Simulation summary

The Ga–Zn complex (Ga_Al–Zn_Al) in alpha-Al2O3 (space group R-3c) (charge 0, spin 1/2, about C1 symmetry, nucleus: O with 3 Al at 1.88 to 2.02 Å, with the most spin) was studied in HSE06 (remark: HSE06, which gave the structure, may spread the hole too far), where its p-orbital spin population in the atom's PAW sphere equals 0.521 electrons.
A Te atom occupying an O lattice site (Te_O) in baddeleyite-type HfO2 (charge +1, spin 1/2, on the O site with 3 Hf at a mean 2.08 Å, about C1 symmetry, nucleus: O with 3 Hf at 2.09 to 2.34 Å, 2.43 Å from the atom with the most spin) was studied in HSE06 (remark: this charge is never the stable one), where its p-orbital spin population in the atom's PAW sphere equals 0.115 electrons.